First-principles data

With HSE06, we obtain for S on Si's site next to a vacancy of Si in diamond cubic Si (Fd-3m) (charge +1, spin 1/2, about Cs symmetry, nucleus: Si with 3 Si at 2.36 to 2.48 Å, 3.66 Å from the atom with the most spin, mean of 2 alike) a spin density integrated over the atom's Voronoi cell of 0.030 electrons, an integrated s spin density inside the atomic PAW sphere of 0.004 electrons, an atomic p spin population ρ_p (PAW sphere) of 0.004 electrons and an integrated d spin density inside the atomic PAW sphere of 0.002 electrons.